First-principles data

formula  case  functional  remark  E_mix (reference: SnPtS4 and SnPtSe4 sheets of the same type) [meV per atom]
Sn2Pt2Se3S5  sheet  PBEsol  -  14.96
SnPtSe2S2  two-dimensional crystal  PBE  doubtful: it includes the strain energy of another functional's geometry  20.62
Sn2Pt2Se7S  two-dimensional crystal  rev-vdW-DF2  -  5.469
SnPtSeS3  two-dimensional crystal  PBE  doubtful: it includes the strain energy of another functional's geometry  10.95